Calculated properties

Formula	Symmetry	Method	Result	experiment
Sn2Bi2Se5	#12	r²SCAN+rVV10	ρ 6.61 g cm⁻³; decomposition energy (negative if stable) 32 meV atom⁻¹; atomization energy per atom 3.26 eV/atom	Sn2Bi2Se5 (orthorhombic): density 6.7046 g/cm³ (calculated from X-ray cell)
BaMg2Si2	I4/mmm	r²SCAN+rVV10	ρ 3.40 g cm⁻³; decomposition energy (negative if stable) -11 meV atom⁻¹; atomization energy per atom 3.52 eV/atom; density of states at the Fermi level 0.15 per eV per atom	-
LiNaTeO4	#10	r2SCAN	ρ 4.16 g cm⁻³; decomposition energy (negative if stable) 50 meV atom⁻¹; atomization energy per atom 3.90 eV/atom	-
MgAsH	#40	r2SCAN	ρ 2.88 g cm⁻³; decomposition energy (negative if stable) 81 meV atom⁻¹; atomization energy per atom 2.67 eV/atom	-